Calculated properties

At the r²SCAN+rVV10 on rescaled r²SCAN geometries level, Fᵢ diffusion in orthorhombic Ni₂Si (Pnma, no. 62) (remark: not checked against measurements) shows a [010] migration barrier ΔE_mig without zero-point vibrational energy (ZPVE) of 0.36 eV and an energy barrier for [010] diffusion with zero-point vibrational energy from r2SCAN of 0.35 eV.